When GeSi₃C₆ (space group Cm) is calculated with AM05, the density of states within about 0.2 eV of the Fermi level is 0.162 states/eV per atom. We ran LDA (VWN) on TiFe (space group Pm-3m) (remark: doubtful) and found that its density of states within about 0.2 eV of the Fermi level is 0.322 states/eV per atom. We ran LDA on TaNbCo6 (space group P4/mmm) and found that its density of states within about 0.2 eV of the Fermi level is 0.994 states/eV per atom. When body-centered cubic Ag is calculated with PBE+D3(BJ), the density of states within about 0.2 eV of the Fermi level is 0.271 states/eV per atom and the mean Fermi velocity is 13.97 10⁵ m/s. We ran PBEsol on AlB2-type YB₂ (space group P6/mmm) and found that its density of states within about 0.2 eV of the Fermi level is 0.330 states/eV per atom and its mean Fermi velocity is 6.014 10⁵ m/s. When Ta₃Si₅ (space group P4/mmm) (at 15 GPa) is calculated with PW91, the density of states within about 0.2 eV of the Fermi level is 0.731 states/eV per atom. We ran RPBE on Sn₂C₃Si₃ (space group P3m1) and found that its density of states within about 0.2 eV of the Fermi level is 0.213 states/eV per atom. When B2 RuAl (at 6 GPa) is calculated with revPBE, the density of states within about 0.2 eV of the Fermi level is 0.771 states/eV per atom and the mean Fermi velocity is 5.687 10⁵ m/s. When Sn₃Si₂C₃ (space group Amm2) is calculated with PBE, the density of states within about 0.2 eV of the Fermi level is 0.371 states/eV per atom. We ran PW91 on CaCu5-type LaNi₅ (space group P6/mmm) and found that its density of states within about 0.2 eV of the Fermi level is 0.971 states/eV per atom, its spin polarisation near the Fermi level is -40.17 % and its largest spin moment on one atom is 0.341 μB. We ran PBE on CSi₃ (space group P3m1) and found that its density of states within about 0.2 eV of the Fermi level is 0.162 states/eV per atom. We ran PBEsol on CuBiOTe (space group P4/nmm) (-0.5% biaxial strain in the (001) plane) (remark: doubtful) and found that its density of states within about 0.2 eV of the Fermi level is 0.107 states/eV per atom. When BaPt₅ (space group P6/mmm) (-0.5% biaxial strain in the (11-20) plane) is calculated with AM05, the density of states within about 0.2 eV of the Fermi level is 0.617 states/eV per atom. When Ni₄GeSi (space group P6̄m2) (at 3 GPa) is calculated with r2SCAN, the density of states within about 0.2 eV of the Fermi level is 0.568 states/eV per atom. We ran LDA on orthorhombic IrSi (at 10 GPa) and found that its density of states within about 0.2 eV of the Fermi level is 0.351 states/eV per atom. We ran PBEsol on TiAgCoAl (space group Pmmm) and found that its density of states within about 0.2 eV of the Fermi level is 0.905 states/eV per atom, its mean Fermi velocity is 3.045 10⁵ m/s, its Drude plasma energy (mean over directions) is 4.401 eV and its resistivity times mean free path, ρλ (mean over directions) is 9.365 10⁻¹⁶ Ω m². We ran LAK on Al (space group Fm-3m) and found that its density of states within about 0.2 eV of the Fermi level is 0.343 states/eV per atom, its mean Fermi velocity is 15.48 10⁵ m/s, its shear modulus (Hill average) is 47.25 GPa, its Young's modulus (Hill average) is 121.8 GPa, its elastic constant C11 is 152.0 GPa and its elastic constant C12 is 68.46 GPa. Experimentally, it has a shear modulus of 25 GPa (fcc, 298 K), a Young's modulus of 71 GPa (350 K), a C11 of 108 GPa (fcc, single crystal, 298 K) and a C12 of 61 GPa (fcc, single crystal). When NaSn₃ (space group Pm3̄m) is calculated with AM05 (remark: doubtful), the density of states within about 0.2 eV of the Fermi level is 0.422 states/eV per atom and the mean Fermi velocity is 7.172 10⁵ m/s. We ran LDA on a 2D form of FeCoO₄ (+1% biaxial strain in its plane) (remark: doubtful) and found that its density of states within about 0.2 eV of the Fermi level is 0.732 states/eV per atom, its spin polarisation near the Fermi level is -49.57 % and its energy relative to the unstrained cell is 2.873 meV/atom. When W₂SnS₆ (space group P3m1) (+2.25% shear strain between [1-100] and [11-20]) is calculated with PBE+D3(BJ), the density of states within about 0.2 eV of the Fermi level is 0.072 states/eV per atom, the energy relative to the unstrained cell is 2.207 meV/atom and the shear stress is 1.668 GPa. When Zr2Ti2NbN5 (space group Immm) (+3% biaxial strain in the (100) plane, other dimensions held) is calculated with PBEsol, the density of states within about 0.2 eV of the Fermi level is 0.411 states/eV per atom, the energy relative to the unstrained cell is 36.74 meV/atom and the mean in-plane stress, positive in tension is 17.67 GPa. When B2 AuCd (space group Pm-3m) (+0.5% biaxial strain in the (110) plane) is calculated with revPBE, the density of states within about 0.2 eV of the Fermi level is 0.248 states/eV per atom and the mean Fermi velocity is 15.14 10⁵ m/s. We ran PBEsol on Ti₄TeSe₃ (space group P6̄m2) and found that its density of states within about 0.2 eV of the Fermi level is 0.651 states/eV per atom. We ran optB88-vdW on B2 OsSi (+3% shear strain between [110] and [001]) (remark: doubtful) and found that its density of states within about 0.2 eV of the Fermi level is 0.142 states/eV per atom. When a sheet of TiSSe (-1.2% uniaxial strain in its plane, at right angles to a shortest lattice vector) is calculated with revPBE, the density of states within about 0.2 eV of the Fermi level is 0.163 states/eV per atom, the energy relative to the unstrained cell is 1.032 meV/atom and the uniaxial stress, positive in tension is -0.811 N/m. We ran RPBE+SOC on Pt₃PdSi₄ (space group Pm) and found that its density of states within about 0.2 eV of the Fermi level is 0.238 states/eV per atom. When a 2D form of Hf₂SSe₂Te (-0.8% biaxial strain in its plane) is calculated with PBEsol (remark: doubtful), the density of states within about 0.2 eV of the Fermi level is 0.131 states/eV per atom. We ran optB88-vdW on Sn₄SiGe₃ (space group Cm) (+3% biaxial strain in the (001) plane) and found that its density of states within about 0.2 eV of the Fermi level is 0.125 states/eV per atom, its energy relative to the unstrained cell is 13.80 meV/atom and its mean in-plane stress, positive in tension is 2.300 GPa. When Ca₄Au₂PbBi (space group R3̄m) is calculated with LDA (remark: doubtful), the density of states within about 0.2 eV of the Fermi level is 0.345 states/eV per atom. When Ni₂ZnTi (space group Fm3̄m) is calculated with r2SCAN, the density of states within about 0.2 eV of the Fermi level is 0.703 states/eV per atom, the mean Fermi velocity is 3.794 10⁵ m/s, the shear modulus (Hill average) is 57.22 GPa, the Young's modulus (Hill average) is 155.0 GPa, the elastic constant C11 is 208.1 GPa and the elastic constant C12 is 162.9 GPa. When WAl2 (space group I4/mmm) is calculated with PBEsol, the density of states within about 0.2 eV of the Fermi level is 0.800 states/eV per atom and the mean Fermi velocity is 3.766 10⁵ m/s. When PtCoGeSi (space group Pmn2₁) is calculated with LDA, the density of states within about 0.2 eV of the Fermi level is 0.275 states/eV per atom.